Compound, Case, Theory, Remark, Initial-state Ge 2p binding-energy shift from the perfect crystal (mean over 2 atoms 4.4 Å from the defect's centre) [eV]
Ge, "Ga_Ge-H_i, at the measured lattice, charge 0", r2SCAN meta-GGA, such values missed their lab check; one k-point can split like atoms by about 0.3 eV, -0.07